* LiAlO2 (space group P41212), (001) surface, 7.8 Å film: HSE06@PBE VBM depth below vacuum 7.64 eV
* In(10-10) slab (space group P6<sub>3</sub>/mmc), d<sub>slab</sub> = 5.8 Å: revPBE+D3(BJ) N(E) within ~0.2 eV of E<sub>F</sub> 0.514 states/eV per atom
* Na<sub>2</sub>Zn<sub>2</sub>PSb (space group P4mm): SevenNet-l3i5 (machine-learned potential) mean atomic volume 21.9 A^3/atom
* SnO<sub>2</sub> (space group P6<sub>3</sub>mc): DFT (LDA) electron effective mass 0.24 m_0; vs experiment: SnO2 (P42/mnm): electron mass = 0.3 m_e (density-of-states)